First-principles data

[PBEsol] HfZrTaNbSn2 [Aem2]: density of electronic states g(E) within roughly 0.4 eV on either side of the Fermi level = 0.581 states/eV per atom, energy per atom referenced to the C2 atomic arrangement = 0.530 meV/atom
[HSE06] Sc6SnGeS4 [C2/m], +2% [010] uniaxial strain, lateral dimensions fixed: density of electronic states g(E) within roughly 0.4 eV on either side of the Fermi level = 0.408 states/eV per atom
[HSE06+D3(BJ)] niobium disulfide [P6_3/mmc], -2% uniaxial strain parallel to [11-20]: density of electronic states g(E) within roughly 0.4 eV on either side of the Fermi level = 0.453 states/eV per atom, strain energy = 4.335 meV/atom, longitudinal stress in uniaxial tension (+) or compression (−) = -4.111 GPa
[r2SCAN] Ca2GdIn9 intermetallic [I4/mmm]: density of electronic states g(E) within roughly 0.4 eV on either side of the Fermi level = 0.467 states/eV per atom, spin polarisation in the vicinity of the Fermi level = -1.60 %, highest spin moment of any atom = 7.165 μ_B
[r2SCAN] ScMn2B6 (scandium manganese boride) [Immm], AFM, alternating (110) planes: density of electronic states g(E) within roughly 0.4 eV on either side of the Fermi level = 0.321 states/eV per atom, highest spin moment of any atom = 1.690 μ_B, E − EFM (FM-initialized reference) = 11.19 meV per Mn atom
[PBEsol] LaCo2P (lanthanum cobalt phosphide) [Cmmm], FM ordering: density of electronic states g(E) within roughly 0.4 eV on either side of the Fermi level = 0.820 states/eV per atom, spin polarisation in the vicinity of the Fermi level = 4.89 %, highest spin moment of any atom = 0.194 μ_B
[mBEEF] Ti8P2Sb5As [Fmm2]: density of electronic states g(E) within roughly 0.4 eV on either side of the Fermi level = 0.698 states/eV per atom
[HSE06] NbFe2Co8 intermetallic [C2/m]: density of electronic states g(E) within roughly 0.4 eV on either side of the Fermi level = 0.383 states/eV per atom, spin polarisation in the vicinity of the Fermi level = -35.30 %, highest spin moment of any atom = 3.208 μ_B
[r2SCAN] HfCuPb intermetallic [Pnma], biaxially strained by -2% in the (100) plane: density of electronic states g(E) within roughly 0.4 eV on either side of the Fermi level = 0.493 states/eV per atom, strain energy = 7.653 meV/atom, mean in-plane stress σ∥ (positive = tensile) = -3.238 GPa
[r2SCAN] Ru3CuZn4 intermetallic [Cmcm]: density of electronic states g(E) within roughly 0.4 eV on either side of the Fermi level = 0.955 states/eV per atom
[MVS] Ni9GeSb2 [P4/mmm], -3% uniaxial strain along [001], other dimensions held: density of electronic states g(E) within roughly 0.4 eV on either side of the Fermi level = 0.621 states/eV per atom
[BEEF-vdW] In2SnS (indium tin sulfide) [P1]: density of electronic states g(E) within roughly 0.4 eV on either side of the Fermi level = 0.251 states/eV per atom